Q: What does r²SCAN+rVV10 give for tetragonal BiTh2Te in #123 (remark: with spin-orbit coupling)?
A: The decomposition energy ΔEd (compound minus competing phases) is 34 meV/atom.

Task: estimate the DFT-r2SCAN result for monoclinic Al2GeO5 in #15 (temperature: 300).
Answer: c-axis lattice thermal conductivity at 300 K from the Boltzmann transport equation with r2SCAN 15.79 W m-1 K-1

Task: estimate the hybrid HSE06, quasi-harmonic to first order result for PtGeO4 in P2/m.
Answer: average linear thermal expansion coefficient at 300 K (HSE06) 3.3 ×10⁻⁶ K⁻¹, HSE06 average coefficient of linear thermal expansion between 300 and 1000 K 4.8 ×10⁻⁶ K⁻¹, HSE06-calculated mean Grüneisen constant at 300 K 0.94 and HSE06 thermal pressure coefficient at 300 K 2.65 MPa/K

Q: What does DFT-r2SCAN give for orthorhombic MgAg2GeTe4 in #31 (temperature: 300)?
A: The phonon thermal conductivity κph in the direction where it is highest, from the Boltzmann equation with r2SCAN at 300 K is 1.00 W m-1 K-1, the isotopically pure average lattice thermal conductivity at 300 K (r2SCAN, BTE) is 0.89 W m-1 K-1, the r2SCAN BTE 4ph share of heat-carrying phonon scattering at T = 300 K is 23.5 %, the phonon mean free path at 50% cumulative lattice thermal conductivity at 300 K (BTE, r2SCAN) is 51.0 nm, the κph,a (300 K, r2SCAN BTE) is 1.00 W m-1 K-1 and the lattice thermal conductivity along the b axis at 300 K (BTE, r2SCAN) is 0.76 W m-1 K-1.